First-principles data

tetragonal La<sub>2</sub>AgSn<sub>8</sub> [P4/mmm] | r²SCAN | interband contribution to ε<sub>2</sub> at 0.5 eV: 157 | interband contribution to ε<sub>2</sub> at 0.75 eV: 95 | interband contribution to ε<sub>2</sub> at 1 eV: 64 | interband contribution to ε<sub>2</sub> at 1.25 eV: 43 | interband contribution to ε<sub>2</sub> at 1.5 eV: 31 | interband contribution to ε<sub>2</sub> at 2 eV: 18
monoclinic Ag<sub>2</sub>SeS<sub>3</sub> [Cc] | r²SCAN | elastic tensor component C<sub>11</sub>: 57.4 GPa | elastic tensor component C<sub>12</sub>: 31.4 GPa | elastic tensor component C<sub>13</sub>: 18.0 GPa | elastic tensor component C<sub>22</sub>: 62.4 GPa | elastic tensor component C<sub>23</sub>: 23.0 GPa | elastic tensor component C<sub>33</sub>: 37.7 GPa
monoclinic TiPd<sub>2</sub>Au<sub>2</sub> [P2<sub>1</sub>/m] | r²SCAN | position of the reflectivity dip: 630 nm | reflectivity at the bottom of the spectral dip: 54 %
rhombohedral PdTe [R3m] | r²SCAN | elastic tensor component C<sub>11</sub>: 132 GPa | elastic tensor component C<sub>12</sub>: 61.5 GPa | elastic tensor component C<sub>13</sub>: 67.7 GPa | elastic tensor component C<sub>33</sub>: 141 GPa | elastic tensor component C<sub>44</sub>: 26.1 GPa | elastic tensor component C<sub>14</sub>: -2.4 GPa
tetragonal PuSn<sub>4</sub>Te<sub>5</sub> [I4/mmm] | r²SCAN+rVV10 | Sn–Te nearest-neighbor distance: 3.13 Å | Pu–Te nearest-neighbor distance: 3.17 Å
BaSr3Co4O12 [P1] | HSE | calculated E<sub>g</sub>: 2.75 eV
tetragonal TiV<sub>4</sub>Mn<sub>5</sub> [P4/mmm] | r²SCAN | worst-axis ρ<sub>0λ</sub>: 19.8 ×10⁻¹⁶ Ω m² | current spin polarisation P: 14 %
cubic Rb<sub>2</sub>YPuO<sub>6</sub> [Fm-3m] | r²SCAN+U | Bader partial charge averaged over Rb sites: 0.84 e | Bader partial charge averaged over Y sites: 2.26 e | Bader partial charge averaged over Pu sites: 2.77 e | Bader partial charge averaged over O sites: -1.12 e
hexagonal TiNbGeC [P-6m2] | r²SCAN | 450 nm reflectance: 46 % | 550 nm reflectance: 45 % | 633 nm reflectance: 49 % | 650 nm reflectance: 50 %
monoclinic Bi<sub>2</sub>FeHfO<sub>6</sub> [P2<sub>1</sub>/c] | r²SCAN+U | number of electrons in occupied 5d states per Hf atom: 1.7 | centre of gravity of the occupied Hf 5d states with respect to the top of the valence band: -4.58 eV | number of electrons in occupied 2p states per O atom: 5.0 | centre of gravity of the occupied O 2p states with respect to the top of the valence band: -3.57 eV
triclinic Ag<sub>2</sub>PbP<sub>2</sub>O<sub>7</sub> [P-1] | HSE | calculated E<sub>g</sub>: 4.00 eV
trigonal Ca<sub>6</sub>IrPt [P-31c] | r²SCAN | interband contribution to ε<sub>2</sub> at 0.5 eV: 62 | interband contribution to ε<sub>2</sub> at 0.75 eV: 35 | interband contribution to ε<sub>2</sub> at 1 eV: 32 | interband contribution to ε<sub>2</sub> at 1.25 eV: 23 | interband contribution to ε<sub>2</sub> at 1.5 eV: 15 | interband contribution to ε<sub>2</sub> at 2 eV: 7.9
tetragonal Hf<sub>2</sub>ZrCu [P4/mmm] | r²SCAN | V/N: 19.7 Å^3/atom
SrMnZr2N4 [Cmcm] | r²SCAN | DOS at the Fermi level: 0.16 per eV per atom
YMgZr2Ir4 [R-3m] | r²SCAN | mean Y Bader volume: 12.6 Å³ | mean Mg Bader volume: 5.2 Å³ | mean Zr Bader volume: 12.6 Å³ | mean Ir Bader volume: 24.6 Å³
monoclinic CrPS<sub>4</sub> [C2/m] | r²SCAN+rVV10 | in-plane conduction-band effective mass: 1.2 m₀ | n-type DOS effective mass: 2.7 m₀ | CB effective density of states at 300 K: 1.1e+20 per cm³ | energy of the next same-spin conduction band above the lowest conduction band: 0.15 eV | effective mass (holes): 0.62 m₀ | effective hole mass in the layer plane: 0.43 m₀
hexagonal BaMnO<sub>3</sub> [P-6m2] | r²SCAN+U | in-plane (ab) electron effective mass: 5.7 m₀ | electron effective mass m<sub>e</sub>* along the c direction: 13 m₀
hexagonal LaHg<sub>2</sub> [P6/mmm] | r²SCAN | Bader partial charge averaged over La sites: 1.47 e | Bader partial charge averaged over Hg sites: -0.73 e
WMoSeS3 [P-6m2] | r²SCAN+rVV10 | ΔE<sub>hull</sub>: 10 meV per atom | atomisation energy per atom: 5.27 eV/atom | mass density: 6.73 g cm⁻³ | E<sub>form</sub> (SOC): -0.872 eV/atom
La2ScMg6 [P6/mmm] | r²SCAN | σ<sub>abs</sub>/V for a small spherical nanoparticle in water at λ = 400–700 nm: 20 μm²/μm³ | σ<sub>abs</sub>/V for a small spherical nanoparticle in water at λ = 700–1350 nm: 4.3 μm²/μm³
orthorhombic Y<sub>4</sub>BiSe<sub>2</sub> [Cmcm] | r²SCAN+rVV10 | DOS at E<sub>F</sub> with SOC: 0.45 per eV per atom
tetragonal TmCr<sub>2</sub>Si<sub>2</sub> [I4/mmm] | r²SCAN | DOS at the Fermi level: 0.43 per eV per atom
triclinic C<sub>14</sub>H<sub>11</sub>NO<sub>2</sub> [P-1] | r²SCAN+rVV10 | n-type DOS effective mass: 1.6 m₀ | CB effective density of states at 300 K: 5e+19 per cm³ | energy separation to the next conduction band: 0.15 eV | effective mass (holes): 9.6 m₀ | m*<sub>DOS</sub>,h: 11 m₀ | effective density of states in the valence band at 300 K: 9.3e+20 per cm³
LiPbPuBr6 [P-31c] | r²SCAN+U | volume magnetization μ<sub>0M</sub>: 0.20 T